DFT results

1. wurtzite AlN with Sc on 29.2% of the cation sites, stress-free, one quasi-random Al34Sc14N48 cell: DFT-HSE06 longitudinal wave velocity along the c axis at constant electric displacement 9.16 km/s
2. wz-AlN:Zn,Mo with 12.5% Zn and 4.17% Mo as percentages of all cation sites, σ = 0, single SQS configuration, Al40Zn6Mo2N48: r2SCAN+rVV10 (remark: the gap is narrow, which makes responses unsure) longitudinal wave velocity along the c axis at constant electric displacement 9.61 km/s